Al + Ru system (two neutral atoms in free space), lowest electronic state found, unrestricted calculation
functional: scalar-relativistic Hartree-Fock
remark: unlike r2SCAN's
number of unpaired electrons (nα − nβ) at r = 0.4 Å: 3
number of unpaired electrons (nα − nβ) at r = 1.3 Å: 3
number of unpaired electrons (nα − nβ) at r = 1.4 Å: 3
number of unpaired electrons (nα − nβ) at r = 1.6 Å: 3
number of unpaired electrons (nα − nβ) at r = 1.8 Å: 3
number of unpaired electrons (nα − nβ) at r = 2 Å: 3

amorphous In-Ga-Zn oxide (In:Ga:Zn = 1:1:2), O atom (bonded to 1 Ga and 2 Zn at 1.85 to 1.95 Å), defect-free, quenched sample 5
functional: r2SCAN meta-GGA
remark: such values missed their lab check; a learned potential made the glass
C_Q(¹⁷O): 4.39 MHz
EFG asymmetry parameter η: 0.12